Compound & System & Method & Remark & Result \\
\hline
vacuum-separated ZrO$_{2}$ ($\bar{1}$11) slab containing 6 cation layers and constructed from the monoclinic structure (space group P21/c) & no surface passivation, Lu incorporated mid-film on Zr sites, 2 per 44 Å² cell along with 1 oxygen vacancy & PBEsol on r2SCAN+rVV10 geometries & not checked against measurements & Lu dopant solution energy vs. bixbyite Lu$_{2}$O$_{3}$ taken in and monoclinic ZrO$_{2}$ expelled 0.653 eV per Lu; magnitude of the change in the vacuum-level step ΔE$_{vac}$ due to doping 0.02 eV \\
a free-standing (001) film of 6 cation layers cut from monoclinic (P21/c) Hf0.5Zr0.5O2 & Hf and Zr in alternate planes, 2×1 cell, bare, doped with 2 Lu for Hf and 1 O vacancy per 53 Å² cell, dopants in the outermost cation layer at the face with the lower vacuum level before doping & r2SCAN on r2SCAN+rVV10 geometries & not checked against measurements & Lu dopant solution energy vs. bixbyite Lu$_{2}$O$_{3}$ taken in and monoclinic HfO$_{2}$ expelled 0.040 eV per Lu; Δ(ΔE$_{vac}$) on doping (higher minus lower vacuum-level face of the undoped film) 0.40 eV \\